r²SCAN+rVV10 predicts that Ag3NOF10 [P1] has an E_form of -1.04 eV per atom. hybrid DFT (HSE06) predicts that Ag3PSe4 [I-42m] has an E_form of -0.19 eV per atom. r²SCAN+rVV10 predicts that BiSb [Fm-3m] has an E_form of 0.04 eV per atom. DFT (r2SCAN) predicts that Zn2HfTiN4 [Pc] has an E_form of -1.09 eV per atom.